DFT results

Within PBEsol, As1 Ba1 F1 Mg1 (space group #129) (on the lattice of BaMgPF) is found to have a static dielectric constant κ of 13.3.

Within evGW0@r2SCAN, Ba2SrTe3 (space group P-3m1) is found to have a calculated minimum vertical band gap of 3.610 eV.

Al1 Ga2 N1 P2 (space group #44) (-2% biaxial strain in the (001) plane) was studied in revPBE0, where its calculated minimum vertical band gap equals 1.697 eV.

Within optB88-vdW, Ba1 Ca1 Cd1 Zn1 (space group #216) (on the lattice of BaCaZnIn) is found to have an average DOS within approximately ±0.2 eV of the Fermi level of 0.809 states/eV per atom and an average electron speed at the Fermi level of 4.004 10⁵ m/s.

Hf3 N1 (space group #167) was studied in HISS, where its calculated E_g equals 0.00 eV.

Ca1 Cd2 S5 Zn2 (space group #160) was studied in LDA, where its cell volume per atom equals 22.9 Å³ per atom.

Ba1 O6 Pb1 S1 (space group #149) was studied in PBEsol (remark: without LO-TO splitting), where its highest optical phonon frequency at Γ equals 695 cm⁻¹.

Lu4SnC2Sb (space group P-6m2) was studied in r2SCAN, where its average DOS within approximately ±0.2 eV of the Fermi level equals 0.272 states/eV per atom.

Bi4Se3STe2 (space group Pm) was studied in rVV10, where its conduction-band effective mass equals 0.12 mₑ.

Within PBEsol, Ba1 O6 Pd1 S2 (space group #15) (on the lattice of BaPdSe2O6) is found to have a calculated minimum vertical band gap of 1.490 eV.

Within PET-MAD-S 1.6 (machine-learned potential), B3 V1 (space group #166) is found to have a lowest zone-center optical phonon frequency (negative if imaginary) of 348.4 cm⁻¹.

Co2 Ge1 Zn2 (space group #164) was studied in SCAN, where its formation energy per atom equals -0.03 eV per atom.